Calculations on Ti$_3$Ir$_2$AgGaAl$_2$ in Amm2, orthorhombic with SevenNet-l3i5 (machine-learned potential) (remark: without LO-TO splitting) yield an ω$_{max}$(Γ) of 328 cm^-1.